Formula; Space group; Case; Method; Remark; Result; experiment
ordered WS1.75Se0.25; P3m1, No. 156; -; HSE06@PBE; -; calculated bandgap energy 1.21 eV; -
ZrWC2; P-6m2, No. 187; (0001) biaxial strain, ε∥ = +2%, ε⊥ = 0; PBEsol; -; "DOS within ~0.2 eV of EF 0.657 states/eV per atom; Fermi velocity averaged over the Fermi surface 2.951 10⁵ m/s; strain energy Es 17.86 meV per atom; mean in-plane stress (negative in compression) 11.86 GPa"; -
rock-salt CaSe; Fm-3m, No. 225; +0.75% uniaxial deformation along [110]; SCAN; -; "orientationally averaged effective hole mass (harmonic average) 0.429 m_0; strain energy Es 0.437 meV per atom; applied uniaxial stress (σ > 0 for tension) 0.706 GPa"; -
CuSnO3; R-3; -; PBEsol; -; V/N 11.3 Å³/atom; -
IrPtNi2Si4; Pm, No. 6; -; PBE; -; V/N 13.7 Å³/atom; -
Cu6GaGe; Pmm2; -; PET-OMAD-S (machine-learned potential); -; "GH 46.44 GPa; VRH-averaged elastic modulus E 124.5 GPa; Poisson's ratio from the Hill-averaged bulk and shear moduli 0.340; isotropic aggregate VP 4.617 km/s; vt (polycrystal) 2.273 km/s; Debye temperature derived from elastic moduli 331.1 K"; -
MgZnSn2O6; R3; +2.4% biaxial strain in the (0001) plane; PBEsol; -; V/N 11.7 Å³/atom; -
α-Fe; -; -; r2SCAN; -; bulk modulus B0 176 GPa; bulk modulus = 170 GPa (isothermal)
ordered W0.5Mo0.5S2; -; two-dimensional (2D) nanosheet, ε_biax = +1.5% in plane; PBE; -; E_vac − E_VBM 5.72 eV; -
BiMnO3; P4mm, No. 99; at a pressure of 6 GPa; LDA; -; V/N 11.2 Å³/atom; -
Al3PAs2; I-4m2, No. 119; -; PBE; -; V/N 22.6 Å³/atom; -
Sn3MgO4; R3m, No. 160; -; rev-vdW-DF2; -; "crystal density 5.287 g cm⁻³; average nearest-neighbour interatomic distance 2.195 Å; a 3.680 Å; c 71.40 Å; ⟨dNN⟩ (Mg site, 2-fold coordination) 2.090 Å"; -
Y2AgGa; P4/mmm, No. 123; at a pressure of 1.5 GPa; PET-OMat-S (machine-learned potential); without LO-TO splitting; top zone-centre optical mode 153 cm^-1; -
AlB12C2; R-3m, No. 166; -; PET-OMAD-S (machine-learned potential); -; "elastic stiffness c44 137.9 GPa; Poisson's ratio from the Hill-averaged bulk and shear moduli 0.150; isotropic aggregate VP 12.81 km/s; vt (polycrystal) 8.216 km/s; Debye temperature derived from elastic moduli 1362 K"; -
diamond-cubic Ge; Fd-3m; -; optB86b-vdW; -; "Poisson's ratio from the Hill-averaged bulk and shear moduli 0.221; Vickers hardness (empirical model) 6.291 GPa; isotropic aggregate VP 4.806 km/s; vt (polycrystal) 2.876 km/s; Debye temperature derived from elastic moduli 328.7 K"; Poisson's ratio = 0.26 (296 K), microindentation hardness = 800 kgf/mm² (single crystal), longitudinal speed of sound = 5400 m/s, or 5.4 km/s, transverse speed of sound = 3.18 km/s (298 K, quasi-isotropic), Debye temperature = 360 K (3-layer polytype, calorimetric, fitted where Cm = half of 3R)
NaSbSeTe; P3m1; -; PBE; doubtful: it relaxed to a cell whose proportions differ from the given one's by over 8%; orientationally averaged effective hole mass (harmonic average) 0.182 m_0; -